Simulation summary

crystal, symmetry, theory, result
CuY4S2, Cmcm, r2SCAN meta-GGA, spectral width of the hyperbolic regime 0.00 eV; absorptive part ε_2 of the interband dielectric function averaged from 800 to 2500 nm 26
C12H28O4P2S4, P-1, r²SCAN+rVV10 shifted to the HSE06 gap, n(0) 1.71; clamped-ion dielectric permittivity ε(∞) 2.91; index of refraction at 589 nm 1.74; long-wavelength birefringence 0.211; double refraction for 589 nm light 0.252; reciprocal dispersive power 30
ThAuKSe3, Cmcm, r²SCAN+rVV10, conduction-band effective mass along a 0.32 m_0; b-axis electron effective mass 0.36 m_0; electron effective mass along the c axis 0.42 m_0
Sc2Mg2Hf3, Cmmm, r2SCAN meta-GGA, density of states at the Fermi level with spin-orbit coupling 1.10 per eV per atom; E_coh with spin-orbit coupling 4.16 eV atom⁻¹
CrK2RbO4, Fmm2, r²SCAN+U, b-axis electron effective mass 4.0 m_0; conduction-band effective mass along a 5.1 m_0; electron effective mass along the c axis 26 m_0
NiZnF4, Cmmm, r²SCAN+U, average on-site plus induced spin moment μ_s per Ni 2 μ_B
VPbSbO6, P312, r2SCAN meta-GGA, m_h* (ab plane) 0.87 m_0; hole effective mass along [001] 0.50 m_0
RbZn4B3O9, P2/c, r2SCAN meta-GGA, m*_DOS (electrons) 0.47 m_0; effective density of states in the conduction band at room temperature 8.2e+18 cm⁻³; gap to the next-higher conduction band 0.87 eV; effective mass (holes) 4.0 m_0; hole density-of-states effective mass 9.6 m_0; hole effective density of states (Nv) at room temperature 7.4e+20 cm⁻³